With optB88-vdW//rev-vdW-DF2, we obtain for the reaction RuCl2(CO)3(g) + 2 SiH(CH3)3(g) → Ru(s) + 2 SiCl(CH3)3(g) + 3 CO(g) + H2(g) (remark: this method missed its lab check, putting depositions too far uphill) a reaction energy without zero-point or thermal corrections of 0.17 eV, a free energy of reaction, ΔGr, at 200 °C and a partial pressure of 1 bar for each gas of -1.85 eV, a free energy of reaction, ΔGr, at 300 °C and a partial pressure of 1 bar for each gas of -2.23 eV and a free energy of reaction, ΔGr, at 400 °C and a partial pressure of 1 bar for each gas of -2.60 eV.

With RPBE//rev-vdW-DF2, we obtain for the reaction RhCp(CO)2(g) + 5 NH3(g) → Rh(s) + 5 HCN(g) + 2 CO(g) + 15/2 H2(g) (remark: this method missed its lab check, putting depositions too far uphill) a reaction energy without zero-point or thermal corrections of 10.85 eV, a free energy of reaction, ΔGr, at 200 °C and a partial pressure of 1 bar for each gas of 3.55 eV, a free energy of reaction, ΔGr, at 300 °C and a partial pressure of 1 bar for each gas of 2.41 eV and a free energy of reaction, ΔGr, at 400 °C and a partial pressure of 1 bar for each gas of 1.25 eV.

With RPBE//rev-vdW-DF2, we obtain for the reaction 2 Al(CH3)3(g) + MoO2F2(g) → Mo(s) + 2 AlF(g) + 2 CO(g) + 3 H2(g) + 4 CH3(g) (remark: this method missed its lab check, putting depositions too far uphill) a reaction energy without zero-point or thermal corrections of 11.55 eV, a free energy of reaction, ΔGr, at 200 °C and a partial pressure of 1 bar for each gas of 5.63 eV, a free energy of reaction, ΔGr, at 300 °C and a partial pressure of 1 bar for each gas of 4.60 eV and a free energy of reaction, ΔGr, at 400 °C and a partial pressure of 1 bar for each gas of 3.57 eV.

Calculations on the reaction IrCl(CO)3(g) + 1/2 chd(g) → Ir(s) + 1/2 C6H6(g) + 3 CO(g) + HCl(g) (chd: 1,3-cyclohexadiene) with optB88-vdW//rev-vdW-DF2 (remark: this method missed its lab check, putting depositions too far uphill) yield a reaction energy without zero-point or thermal corrections of 1.86 eV, a free energy of reaction, ΔGr, at 200 °C and a partial pressure of 1 bar for each gas of -0.28 eV, a free energy of reaction, ΔGr, at 300 °C and a partial pressure of 1 bar for each gas of -0.68 eV and a free energy of reaction, ΔGr, at 400 °C and a partial pressure of 1 bar for each gas of -1.07 eV.